ZnAgPSO$_{3}$ (space group No. 1) by DFT (PBEsol) => average S nearest-neighbor distance 2.098 Å
ZrTe$_{2}$S (space group No. 11) by r2SCAN+D3(BJ) => average S nearest-neighbor distance 2.598 Å, average Te nearest-neighbor distance 2.827 Å